Calculated properties

low-density amorphous structure of InGaZnO4 at 4.75 grams per cubic centimetre, O atom (bonded to 1 In, 1 Ga and 2 Zn; 2.64 Å from the defect) at an O vacancy holding two H (charge 0; as two H on metals; the missing O was bonded to 2 In, 1 Ga and 1 Zn; nearest metals In at 2.0 Å, Ga at 2.3 Å, In at 2.5 Å, Zn at 2.5 Å and Zn at 3.4 Å)
functional: LAK on r2SCAN geometries
remark: such values missed their lab check; a learned potential made the glass
¹⁷O quadrupolar coupling constant C_Q: -2.46 MHz